1. W₂TaN₃ (space group P6̄m2): DFT-LDA ρ 16.32 g/cm3, average nearest-neighbor distance 2.171 angstrom, cell length a 2.855 angstrom, unit cell dimension c 8.511 angstrom, average nearest-neighbor distance at the 6-coordinate W site 2.167 angstrom
2. PtNbS₄ (space group P2/m): r2SCAN+D3(BJ) ρ 5.858 g/cm3, average nearest-neighbor distance 2.420 angstrom, cell length a 5.614 angstrom, b 3.509 angstrom, unit cell dimension c 5.989 angstrom, cell angle beta (conventional cell) 90.58 deg
3. K2Hg2BiSb (space group P-6m2): DFT (PBEsol) ρ 6.379 g/cm3, average nearest-neighbor distance 3.131 angstrom, cell length a 4.881 angstrom, unit cell dimension c 10.22 angstrom, average nearest-neighbor distance at the 3-coordinate Bi site 2.818 angstrom
4. WSe₃ (space group P2₁/c): DFT (PBE) ρ 5.203 g/cm3, average nearest-neighbor distance 2.367 angstrom, cell length a 8.128 angstrom, b 8.797 angstrom, unit cell dimension c 8.805 angstrom, cell angle beta (conventional cell) 121.4 deg
5. SnNb (space group P6₃mc): DFT (PBEsol) ρ 6.985 g/cm3, average nearest-neighbor distance 2.668 angstrom, cell length a 4.693 angstrom, unit cell dimension c 10.55 angstrom, average nearest-neighbor distance at the 4-coordinate Nb site 2.733 angstrom
6. NbTi₂PbO₆ (space group P4/mmm): DFT (PBEsol) ρ 7.165 g/cm3, average nearest-neighbor distance 2.069 angstrom, cell length a 5.501 angstrom, unit cell dimension c 3.766 angstrom, average nearest-neighbor distance at the 12-coordinate Nb site 2.657 angstrom
7. Ni₆Co₃Fe₂Mn (space group Pmm2): DFT (PBEsol) ρ 9.049 g/cm3, average nearest-neighbor distance 2.447 angstrom, cell length a 3.494 angstrom, b 3.528 angstrom, unit cell dimension c 10.36 angstrom, average nearest-neighbor distance at the 12-coordinate Co site 2.469 angstrom
8. Sr2ZrHfO6 (space group P4/mmm): DFT (PBE) ρ 6.253 g/cm3, average nearest-neighbor distance 2.245 angstrom, cell length a 4.156 angstrom, unit cell dimension c 8.315 angstrom, average nearest-neighbor distance at the 6-coordinate Hf site 2.074 angstrom